| formula | case | functional | remark | largest kinetic energy acquired by a recoiling Si atom of the target [eV] | largest kinetic energy acquired by a recoiling N atom of the target [eV] | largest kinetic energy acquired by a recoiling H atom of the target [eV] |
|---|---|---|---|---|---|---|
| amorphous Si3N4 with NH2 and NH (rearranged configuration) | one impact of a neutral 5 eV Cl atom, incident along the normal, aimed at a point 0.1 Å from the highest Si atom, on a line that passes 0.60 Å from H 0.7 Å above the top and 0.66 Å from N at the top, slab at 0 K | r²SCAN molecular dynamics | the total energy wasn't well conserved; one trajectory, not a mean; a learned potential made the glass | 0.65 | 1.79 | 1.34 |